First-principles data

Task: estimate the rev-vdW-DF2 result for Nb5RuSi2 (space group P-4m2).
Answer: D(E) averaged from about 0.4 eV below to about 0.4 eV above EF 0.534 states/eV per atom

Q: What does MS-B86bl give for YbNi2As2 (space group I4/mmm)?
A: The D(E) averaged from about 0.4 eV below to about 0.4 eV above EF is 0.547 states/eV per atom.

Q: What does SCAN give for Sb3S2 (space group R-3m)?
A: The D(E) averaged from about 0.4 eV below to about 0.4 eV above EF is 0.513 states/eV per atom.

Q: What does DFT-r2SCAN give for FePtNi (space group P-6m2)?
A: The D(E) averaged from about 0.4 eV below to about 0.4 eV above EF is 0.671 states/eV per atom, the spin polarisation of the electronic states near the Fermi level is -60.05 % and the maximum local spin moment is 3.239 μB.

Task: estimate the DFT-PBEsol result for Mn2Al4GaGe (space group P-6m2) (1/1 superlattice).
Answer: D(E) averaged from about 0.4 eV below to about 0.4 eV above EF 0.698 states/eV per atom, spin polarisation of the electronic states near the Fermi level -27.15 % and maximum local spin moment 0.925 μB

Q: What does r²SCAN+SOC give for TiTaCu (space group P4/nmm)?
A: The D(E) averaged from about 0.4 eV below to about 0.4 eV above EF is 0.894 states/eV per atom.

Task: estimate the r²SCAN+SOC result for Mg2RuAg (space group P4/mmm).
Answer: D(E) averaged from about 0.4 eV below to about 0.4 eV above EF 0.492 states/eV per atom

Task: estimate the DFT-PBEsol result for La2MnRh2 (space group Immm).
Answer: D(E) averaged from about 0.4 eV below to about 0.4 eV above EF 0.846 states/eV per atom, spin polarisation of the electronic states near the Fermi level -28.25 % and maximum local spin moment 3.350 μB

Q: What does SCAN give for Hf2Zr2CuZnGa2 (space group R-3m) (2/2 superlattice)?
A: The D(E) averaged from about 0.4 eV below to about 0.4 eV above EF is 0.603 states/eV per atom.

Task: estimate the AM05 result for rutile VO2.
Answer: D(E) averaged from about 0.4 eV below to about 0.4 eV above EF 0.567 states/eV per atom, spin polarisation of the electronic states near the Fermi level 72.12 % and maximum local spin moment 0.993 μB

Task: estimate the DFT-PBEsol result for W3Sn (space group Pm-3n).
Answer: D(E) averaged from about 0.4 eV below to about 0.4 eV above EF 0.509 states/eV per atom

Q: What does MS2 give for Cr3Si-type Nb3Al?
A: The D(E) averaged from about 0.4 eV below to about 0.4 eV above EF is 1.263 states/eV per atom.

Task: estimate the LAK result for CrCoSi (space group P63/mmc).
Answer: D(E) averaged from about 0.4 eV below to about 0.4 eV above EF 0.538 states/eV per atom, spin polarisation of the electronic states near the Fermi level 1.60 % and maximum local spin moment 2.464 μB

Task: estimate the DFT-PBEsol result for TaCoIr (space group Pmma) (2/2 superlattice).
Answer: D(E) averaged from about 0.4 eV below to about 0.4 eV above EF 0.632 states/eV per atom

Task: estimate the rev-vdW-DF2 result for Ge2BiAsSe2 (space group P21/m) (2/2 superlattice).
Answer: D(E) averaged from about 0.4 eV below to about 0.4 eV above EF 0.180 states/eV per atom

Q: What does DFT-r2SCAN give for ScTe (space group P63/mmc)?
A: The D(E) averaged from about 0.4 eV below to about 0.4 eV above EF is 0.660 states/eV per atom.